First-principles data

## AlN (space group F-43m), +1.5% uniaxial strain along [001]
MS-B86bl results
calculated band gap: 3.5 eV
expt.: unstrained AlN (zincblende, F-43m): band gap = 5.34 eV

## SrMn2Bi2 (space group I4/mmm), at 0.5 GPa
GGA-PBEsol results
V/N: 26 A^3/atom